Formula, Space group, Case, Method, Remark, Result
orthorhombic Ti3Sb (titanium antimonide), Cmcm, -, WC, -, E_f -0.40 eV per atom
cubic intermetallic ZrMnCoSn, F-43m, -, DFT-PBEsol, -, density of states within about 0.4 eV of the Fermi energy 0.856 states/eV per atom
tetragonal intermetallic Al2SnBi2, I4/mmm, -, hybrid DFT (HSE06), doubtful: it includes the strain energy of another functional's geometry, E_f 0.23 eV per atom
rhombohedral intermetallic Ta3Nb3GaPt, R3, periodic 1/1 multilayer, LDA (VWN), -, density of states within about 0.4 eV of the Fermi energy 1.148 states/eV per atom
tetragonal SrCaTi2O6 (strontium calcium titanium oxide), P4/mmm, periodic 1/1 multilayer, hybrid DFT (HSE06), doubtful: two programs disagree under PBEsol, extinction coefficient κ (λ = 193 nm) 1.495
orthorhombic ZnMg3Se2Te2, Pmm2, -, hybrid DFT (HSE06), -, E_f -1.08 eV per atom
triclinic Zn2SiGeP2Sb2, P1, periodic 1/1 multilayer, DFT-PBEsol, -, directional harmonic mean hole mass ⟨1/mh*⟩⁻¹ 0.154 mₑ
NaLiSc2S4, P3m1, 3 + 3 superlattice, revM11, -, median optical transition energy 12.73 eV
tetragonal CaIrPtGe2 (calcium iridium platinum germanide), P4/nmm, -, DFT (LDA), -, theoretical electronic band gap 0.00 eV
Pb2Sb2O4ICl, Amm2, -, MS2, -, directional harmonic mean hole mass ⟨1/mh*⟩⁻¹ 1.941 mₑ
Ca2Rh2SiGeN2, P21/m, 2 + 2 superlattice, HISS, -, density of states within about 0.4 eV of the Fermi energy 0.124 states/eV per atom
hexagonal ZrHfCS, P-6m2, -, DFT (r2SCAN), -, E_f -1.56 eV per atom
orthorhombic Co4Ni4N (cobalt nickel nitride), Pmm2, periodic 2/2 multilayer, DFT-PBEsol, -, magnetization M 0.81 μ_B/atom
monoclinic TiZrHf2C2Si2, Pm, periodic 1/1 multilayer, vdW-DF-cx, doubtful: it includes the strain energy of another functional's geometry, E_f -0.85 eV per atom
monoclinic intermetallic Ir4In3Pb3, P2/m, periodic 1/1 multilayer, DFT-PBEsol, -, compression modulus 132 GPa
orthorhombic intermetallic Cr4Fe2AlGa, Pmmn, periodic 2/2 multilayer, SOGGA, -, density of states within about 0.4 eV of the Fermi energy 0.839 states/eV per atom
tetragonal MgMnSe2 (magnesium manganese selenide), P4/nmm, periodic 4/4 multilayer, HISS, not the ground state, theoretical electronic band gap 1.75 eV
orthorhombic intermetallic LiCu2Pd2In, Imm2, periodic 1/1 multilayer, PET-MAD-S 1.6 (machine-learned potential), -, E_f -0.29 eV per atom
monoclinic intermetallic Hf3Ti3Al2, P21/m, periodic 2/2 multilayer, DFT (r2SCAN), -, E_f -0.23 eV per atom
tetragonal intermetallic LiPdAu, P-4m2, periodic 2/2 multilayer, rSCAN, -, theoretical electronic band gap 0.00 eV
cubic CaSiO3 perovskite, -, -, RS-DDH, -, theoretical electronic band gap 6.92 eV
tetragonal intermetallic TaTiCo6, I4mm, periodic 1/1 multilayer, DFT (LDA), -, theoretical electronic band gap 0.00 eV
Fe4MnCoPt4Ni2, P4mm, 1 + 1 superlattice, DFT-PBEsol, -, density of states within about 0.4 eV of the Fermi energy 0.976 states/eV per atom; spin polarization P close to the Fermi level -39.82 %; largest local spin magnetic moment μ_spin 3.319 Bohr magnetons
L10 RhV, -, -, DFT (r2SCAN), -, E_f -0.40 eV per atom